Computed values

formula  space group  system  functional  result
HfPt6Ag  Cmmm  Cmmm ordered phase  MACE-MPA-0 (machine-learned potential)  polycrystalline transverse sound velocity 1.994 km/s; Debye temperature from elastic constants 263.0 K
Rb2YBiS4  P2/m  -  DFT (r2SCAN)  density 4.403 g/cm³; average distance from each atom to its closest neighbor 2.925 angstrom; cell length a 7.158 angstrom; b-axis length 4.108 angstrom; cell parameter along the c axis 8.012 angstrom; interaxial angle β in the conventional cell 107.1 degrees